B4Ca (P4/mbm)
functional: r2SCAN meta-GGA
resistivity at 300 K: 25.6 μΩ cm

As2O9Sb2Tl2 (P2_1/c), (010)-oriented surface
functional: r2SCAN meta-GGA
ionization potential: 5.97 eV

BaTiWO6 (Pmc21)
functional: r2SCAN+rVV10
calculated band gap: 2.18 eV

ordered Cd0.25Zn0.75Sb2O4 (P2)
functional: r2SCAN+rVV10
formation energy: -1.46 eV per atom

BeCuSi (F-43m)
functional: r2SCAN meta-GGA
net magnetic moment: 0.00 μB per atom

ErLiSe2 (R-3m)
functional: r2SCAN meta-GGA
bulk modulus: 46 GPa

CuGe2InN4 (I-4), (110)-oriented surface
functional: r2SCAN+rVV10
surface energy: 2.00 J/m²

FNO4S (P1)
functional: HSE06 hybrid DFT
calculated least direct gap: 3.49 eV